Compound; Symmetry; System; Method; r2SCAN Ziman electron-phonon resistivity at 77 K, SOC-corrected where applicable [uOhm cm]
Hf2CN; I41/amd, tetragonal; spin-orbit: if heavy; the Boltzmann equation for a metal (r2SCAN, scaled by Ziman's formula, with PBEsol's spin-orbit correction); 1.20
Ti3WC4; P63/mmc, hexagonal; spin-orbit: if heavy; the Boltzmann equation for a metal (r2SCAN, scaled by Ziman's formula, with PBEsol's spin-orbit correction); 2.80
La3SnO; Pm-3m, cubic; -; the Boltzmann equation for a metal (r2SCAN, scaled by Ziman's formula, with PBEsol's spin-orbit correction); 8.70
Mg4Ta2WAu5; P4/mmm; spin-orbit: if heavy; the Boltzmann equation for a metal (r2SCAN, scaled by Ziman's formula, with PBEsol's spin-orbit correction); 5.14
TlOsOBr4; C2/m; -; the Boltzmann equation for a metal (r2SCAN, scaled by Ziman's formula, with PBEsol's spin-orbit correction); 14.34
OsPtAl2; P4/mmm, tetragonal; spin-orbit: if heavy; the Boltzmann equation for a metal (r2SCAN, scaled by Ziman's formula, with PBEsol's spin-orbit correction); 0.56
Zr2CI2; P-3m1, trigonal; spin-orbit: if heavy; the Boltzmann equation for a metal (r2SCAN, scaled by Ziman's formula, with PBEsol's spin-orbit correction); 5.22
Hf2TiN; Immm, orthorhombic; -; the Boltzmann equation for a metal (r2SCAN, scaled by Ziman's formula, with PBEsol's spin-orbit correction); 4.11
Au3In2Ga; Cmcm, orthorhombic; -; the Boltzmann equation for a metal (r2SCAN, scaled by Ziman's formula, with PBEsol's spin-orbit correction); 4.07
TiSiTe; P-3m1; -; the Boltzmann equation for a metal (r2SCAN, scaled by Ziman's formula, with PBEsol's spin-orbit correction); 15.48
Sc2RhIr; P4/mmm; spin-orbit: if heavy; the Boltzmann equation for a metal (r2SCAN, scaled by Ziman's formula, with PBEsol's spin-orbit correction); 0.69
Mo7Re4RuAl2; P4/mmm, tetragonal; spin-orbit: if heavy; the Boltzmann equation for a metal (r2SCAN, scaled by Ziman's formula, with PBEsol's spin-orbit correction); 4.76
Th3PaC4; C2/m, monoclinic; spin-orbit: if heavy; the Boltzmann equation for a metal (r2SCAN, scaled by Ziman's formula, with PBEsol's spin-orbit correction); 8.12
CsIn2SbAs; Pmmn; spin-orbit: if heavy; the Boltzmann equation for a metal (r2SCAN, scaled by Ziman's formula, with PBEsol's spin-orbit correction); 10.86
Hf3TlN; Cmcm, orthorhombic; spin-orbit: if heavy; the Boltzmann equation for a metal (r2SCAN, scaled by Ziman's formula, with PBEsol's spin-orbit correction); 6.76
beta-Sn; I41/amd, tetragonal; -; the Boltzmann equation for a metal (r2SCAN, scaled by Ziman's formula, with PBEsol's spin-orbit correction); 2.41
ordered Ba0.5Ca0.5Au2; P6/mmm, hexagonal; -; the Boltzmann equation for a metal (r2SCAN, scaled by Ziman's formula, with PBEsol's spin-orbit correction); 5.36
Hf2InC; R-3m, rhombohedral; spin-orbit: if heavy; the Boltzmann equation for a metal (r2SCAN, scaled by Ziman's formula, with PBEsol's spin-orbit correction); 2.01
K7Sr2Te3; P-3m1, trigonal; spin-orbit: if heavy; the Boltzmann equation for a metal (r2SCAN, scaled by Ziman's formula, with PBEsol's spin-orbit correction); 3.29
WTcSiP; Pmm2, orthorhombic; spin-orbit: if heavy; the Boltzmann equation for a metal (r2SCAN, scaled by Ziman's formula, with PBEsol's spin-orbit correction); 2.86
HfTiAl5Si; Pmm2, orthorhombic; spin-orbit: if heavy; the Boltzmann equation for a metal (r2SCAN, scaled by Ziman's formula, with PBEsol's spin-orbit correction); 1.32
Ti5CuBi3; P63/mcm; -; the Boltzmann equation for a metal (r2SCAN, scaled by Ziman's formula, with PBEsol's spin-orbit correction); 10.06
Sr7Bi3O2; I4/mmm, tetragonal; -; the Boltzmann equation for a metal (r2SCAN, scaled by Ziman's formula, with PBEsol's spin-orbit correction); 22.19
Ir3In3Ge4; Im-3m; spin-orbit: if heavy; the Boltzmann equation for a metal (r2SCAN, scaled by Ziman's formula, with PBEsol's spin-orbit correction); 9.17